DFT results

When GaN(0001), with NH2 on three in four of the top Ga atoms and NH3 on the rest (1.05 nm² cell) is calculated with HSE06//r2SCAN+rVV10 (remark: the polar slab has an unscreened field), the highest occupied level of the slab's upper half (relative to vacuum) is -5.84 eV and the lowest unoccupied level of the slab's upper half (relative to vacuum) is -1.61 eV.
We ran r2SCAN+rVV10 + spin-orbit coupling on N substituting for Mo in free-standing monolayer MoSi₂N₄ (remark: such values missed their lab check) and found that its transition level above valence band (+1/0) is 0.05 eV, its transition level below conduction band (+1/0) is 1.85 eV, its transition level relative to the vacuum level (+1/0) is -5.42 eV, its transition level above valence band (0/-1) is 1.06 eV, its transition level below conduction band (0/-1) is 0.84 eV and its transition level relative to the vacuum level (0/-1) is -4.41 eV.
We ran ωB97M-V//ωB97X-D3(BJ) (ωB97X-V for some structures) on the gas-phase oxidative addition Ru(PhEt) + HI → RuH(PhEt)I (PhEt: ethylbenzene) (remark: this method missed its lab check on activation energies) and found that its activation enthalpy at 298 K (from separated reactants, triplet path) is -61.6 kJ/mol.
We ran BEEF-vdW on rescaled rev-vdW-DF2 geometries on Cu in place of one Al atom in the top plane of the Al/Rh-terminated RhAl(110) surface (remark: the same calculation in rev-vdW-DF2 missed its lab check on pure metals) and found that its substitution energy (Cu taken from solid Cu, Al returned to solid Al) is 1.69 eV and its segregation energy (from the like site 4.3 Å deep, negative if this site is favored) is -0.06 eV.